transition-state theory on r2SCAN+rVV10 run on Re(0001) with 1.0 Br per nm² on its terrace, etch step *Re + *Br → ReBr(g) (the Re is an adatom, and takes Br from the terrace), 1.05 nm² cell (remark: not checked against measurements; the products lie above the transition state) finished: log10(k/s⁻¹) for barrier crossing at 25 °C = 4.0, log10(k/s⁻¹) for barrier crossing at 250 °C = 7.7, log10(k/s⁻¹) for barrier crossing at 600 °C = 9.7
HSE06 at r2SCAN's lattice run on monoclinic zirconia (P21/c, no. 14), defect pair of germanium at the zirconium position and nitrogen at the oxygen position, C1-symmetric defect at the 4-fold O site, q = -1 finished: N–Ge bond length at the defect = 1.850 Å
PBEsol + Boltzmann transport with a constant mean free path run on hafnium dodecaboride (HfB12) (Fm-3m, no. 225), relaxed using the r2SCAN functional (remark: the same calculation in r2SCAN missed its lab check) finished: ordinary low-field Hall coefficient RH at 295 K (negative for electrons) = -2.28 ×10⁻¹⁰ m³/C
B3LYP-D4/C-PCM with no outer waters run on [CrF(OH)3(H2O)2]- (solvent: water), octahedral coordination, spin quartet finished: d(Cr–F) = 1.942 Å, smallest Cr–O bond length to a hydroxido ligand = 1.926 Å, greatest chromium–oxygen distance to coordinated OH⁻ = 1.947 Å, shortest Cr–OH2 bond length = 2.156 Å, largest Cr–Ow bond distance = 2.161 Å
r2SCAN+rVV10//rev-vdW-DF2 run on reaction between RuCl4 and SiI3 adsorbates giving surface-bound RuCl3 and SiClI3 on the (110) face of CsCl-type RuSi terminated by both ruthenium and silicon (remark: the same calculation in rev-vdW-DF2 missed its lab check; the path may rise further; only an estimate, as no saddle converged; further bonds break past the saddle) finished: activation energy Ea (reference: reactants adsorbed separately) = 1.41 eV
optB88-vdW//r2SCAN+rVV10 run on bare Cu(111), reaction RuO4 → RuO4* (between the inhibitors) at a full inhibitor layer of butylamine (bound by BuNH2 → C4H10N* + ½ H2; 6.1 per nm²), 1.48 nm² cell (remark: not checked against measurements; the top may be a constrained point on the way into the layer) finished: apparent barrier (transition state vs. separated reactants) = 0.86 eV
HSE06 run on corundum (alumina), potassium at the aluminum position, using elemental reference phases for the atomic chemical potentials (remark: not checked against measurements) finished: midgap formation energy = 8.01 eV, most stable charge state with the Fermi level at midgap = -2 e, formation energy at the VBM for charge state -1 = 13.96 eV, formation energy at the VBM for charge state -2 = 16.12 eV
r2SCAN ΔSCF on r2SCAN+rVV10 geometries run on HfO2(-111) (monoclinic, hydroxylated, 2.3 terminal OH nm⁻² + 2.3 bridging OH nm⁻²), C atom (bonded to H, 2 C and Ru; one of 9 alike) of intact adsorbed RuCp2, surface coverage 0.76 nm⁻² (remark: not checked against measurements) finished: core-level C 1s binding-energy shift (relative to C bonded to H, 2 C and Ru in gaseous RuCp2) = -0.47 eV, initial-state part of the C 1s shift (relative to C bonded to H, 2 C and Ru in gaseous RuCp2) = 0.60 eV, final-state (screening) part of the C 1s shift (relative to C bonded to H, 2 C and Ru in gaseous RuCp2) = -1.07 eV
RPBE on r2SCAN+rVV10 geometries run on one K adatom on unsupported graphene with a tri-vacancy (remark: the same calculation in r2SCAN+rVV10 missed its lab check) finished: E_bind at the most favourable binding site, free-atom reference, positive when bound = 2.12 eV, ETS (through-sheet penetration, free atom = 0) = 2.68 eV, most favourable site energy, adatom on the perfect sheet taken as zero = -1.23 eV, relative energy of the pass-through transition state (zero: adatom on pristine sheet) = 3.57 eV
HSE06 on r2SCAN+rVV10 geometries run on lanthanum-doped Al0.75Sc0.25N, hexagonal BN-like polymorph with planarity enforced, 16.7% cation-site doping, epitaxially strained to the (0001) plane of the wurtzite phase at +2% biaxial strain, single Al28Sc12La8N48 SQS (remark: this method missed its lab check) finished: calculated bandgap energy (counting any defect levels) = 2.26 eV
r2SCAN+rVV10//rev-vdW-DF2 run on reaction Rh(CH2CHCHCH2)Cp(g) + 47/2 O3(g) → Rh(s) + 9 CO2(g) + 47/2 O2(g) + 11/2 H2O(g) (remark: this method missed its lab check, putting depositions too far uphill) finished: E_elec(products) − E_elec(reactants) = -91.99 eV, free energy of reaction, ΔGr, at 200 °C and a partial pressure of 1 bar for each gas = -100.81 eV, free energy of reaction, ΔGr, at 300 °C and a partial pressure of 1 bar for each gas = -102.76 eV, free energy of reaction, ΔGr, at 400 °C and a partial pressure of 1 bar for each gas = -104.65 eV
binary-encounter-Bethe (BEB) theory on Hartree-Fock orbitals with an ωB97M-V threshold run on gaseous AlH(SMe), name: hydrido(methanethiolato)aluminium (remark: not checked against measurements) finished: σ_max (total electron-impact ionization) = 10.7 Å², electron energy at the ionization cross section maximum = 58 eV
PBEsol run on titanium monosilicide (TiSi) (Pnma, no. 62), carbon at the silicon position (remark: not checked against measurements) finished: defect formation energy relative to the lowest-energy C site at the Ti-rich limit where a native defect becomes spontaneous = 0.00 eV, defect formation energy relative to the lowest-energy C site at the Si-rich limit where a native defect becomes spontaneous = 1.59 eV, formation energy relative to the most stable C site, at the midpoint of the chemical potential range = 0.00 eV
HSE06 ΔSCF on r2SCAN geometries run on 4H-silicon carbide, tantalum at the silicon position, 4H polytype, charge +1, on the Si site with 4 C at 1.88 to 1.89 Å, atom: C with 4 Si at 1.90 to 1.92 Å, 3.1 Å from the defect (remark: such values missed their lab check) finished: carbon 1s core-electron binding energy minus its value at the same site in the defect-free lattice = 0.60 eV, C 1s binding energy minus its site-averaged value in the defect-free lattice = 0.62 eV
r2SCAN on r2SCAN+rVV10 geometries run on borophosphosilicate glass with three B and two P to 14 Si (modelled as Si28B6P4O75), reaction B-O + H2O → B-OH + H-O of one molecule with one B-O bond, at one 1.37 Å bond picked for a low transition state, with the attacked B bonded to 3 O, and the leaving O to 1 B and 1 Si at an angle of 123° to the bond (remark: the same calculation in r2SCAN+rVV10 missed its lab check on reaction energies; the glass is a bond-switching model; other bonds change too) finished: ΔE_rxn (vs. free molecule + empty glass, negative = favourable) = -0.21 eV
RPBE on rescaled r2SCAN geometries run on an extra Cl atom in amorphous WSi2, mean over cells, most stable site half filled in equilibrium with ideal Cl2 gas (remark: not checked against measurements; the glass itself settled at a site, which makes this unsure; a site's energy may be too low, if the glass itself settled; a most stable site has a host atom moved to another place, and a lower one may have been missed; a learned potential made the glass) finished: decadic logarithm of the 25 °C gas pressure in bars = 47.4, decadic logarithm of the 100 °C gas pressure in bars = 39.8, decadic logarithm of the 400 °C gas pressure in bars = 26.1
LAK on r2SCAN geometries run on InGaZnO4 (amorphous, low density, 5.53 g/cm³), O atom (bonded to 1 Ga and 2 Zn at 1.81 to 1.94 Å), undefected host, quenched structure no. 8 (remark: such values missed their lab check; a learned potential made the glass) finished: ¹⁷O quadrupole coupling constant (C_Q) = 4.01 MHz
PBE0-D3(BJ) run on the gas-phase reaction IrF3 + H2 → IrHF2 + HF (remark: not checked against measurements) finished: ΔH_298K for the reaction = -111.4 kJ/mol, reaction entropy ΔSr (298 K, 1 bar) = 16 J/(mol K)
HISS run on interstitial H near the interface of Si3N4 on Si(001), 4.3 Å into the amorphous Si3N4 from interface 2, bonded to 1 N at charge +1, bonded to 1 Si at charge -1 (remark: one site in one model; the same calculation in HSE06 missed its lab check) finished: effective correlation energy U for defect charge q = 0 = -3.76 eV
r2SCAN ΔSCF on r2SCAN+rVV10 geometries run on uncovered (111) face of CoSi2 with a terminal silicon–cobalt–silicon trilayer, surface Si atom (bonded to 3 Co and 2 Si, and to Cl and Hf of the adsorbate; 0.1 Å below the adsorbate-free surface's top heavy atom; one of 2 alike) beside reacted HfCl4 (split into Cl3Hf (on Co and Si) and Cl (on Co and Si)), surface coverage 0.91 nm⁻² (remark: its lab check passed, but had no case like this; other products may be lower) finished: Si 2p3/2 XPS peak position on a Fermi-referenced binding-energy scale calibrated with one measured line = 99.47 eV, Si 2p3/2 relative binding energy (substrate line set to zero) = 0.08 eV, initial-state term of ΔEB(Si 2p3/2) relative to the substrate line = 0.15 eV, core-hole screening contribution to the Si 2p3/2 BE shift relative to the substrate signal = -0.07 eV
optB88-vdW//rev-vdW-DF2 run on reaction HF* → F* + H* on N-terminated ε-TaN(10-11) (remark: the same calculation in rev-vdW-DF2 missed its lab check; no saddle, as the path falls straight to the products; a reactant or product has no intact minimum) finished: energy of the highest point on the proposed path relative to the gas-phase reactant = -0.81 eV
optB88-vdW//rev-vdW-DF2 run on the reaction CH3OH* → CH3* + OH* on Ru(0001) (remark: not checked against measurements) finished: surface reaction energy ΔE, each adsorbate in its own cell = -0.83 eV
transition-state theory on rev-vdW-DF2//r2SCAN+rVV10 run on amorphous Si3N4 with 4.3×10¹⁴ cm⁻² NH2 and 4.3×10¹⁴ cm⁻² NH, dichlorodimethylsilane adsorbed, 1.16 nm² surface unit cell (remark: not checked against measurements; one patch of a glass that a learned potential made; the slab has a lower form) finished: log10(k_des/s⁻¹) for molecular desorption at 150 °C = 12.6
r2SCAN + a wind-force scattering model run on intermetallic Cu2Al3 (P-3m1, no. 164), exchange of a host Al atom with a neighboring Al vacancy, migration path within the Al 2d sublattice, length 2.8 Å, fractional vector [0.33, 0.67, 0.3] (remark: this method missed its lab check) finished: electromigration wind-force coefficient K, Z*_wind × ρ, with j parallel to the jump vector (negative = force in the direction of electron flow) = -69 μΩ·cm, electron-wind coefficient K = Z*_wind ρ for current along c (negative for a push along the electron flow) = -31 μΩ·cm, electron-wind parameter K, effective wind charge number multiplied by resistivity, current in the basal plane perpendicular to c (negative sign: push along the electron flow) = -84 μΩ·cm